First-principles data

Ba2YAlSe5 (P-1), Al on Y's site, in the growth that favours it most | r²SCAN+rVV10 with HSE06 band edges | E_form (EF at midgap): 0.52 eV
SrCuAs (P63/mmc), interstitial H | r²SCAN with HSE06 band edges | (0/−1) defect level above the top of the valence band: 0.01 eV | (0/−1) defect level below the bottom of the conduction band: 0.53 eV
α-alumina, F–Zr defect pair (F_O–Zr_Al) | DFT (r2SCAN) (remark: some electrons of F_O–Zr_Al(-3) may be the host's own) | (−2/−3) defect level above the top of the valence band: 6.92 eV
Np0.267Sc0.733N (Fm-3m), disordered solid solution | DFT (r2SCAN) | volume: 12 Å^3/atom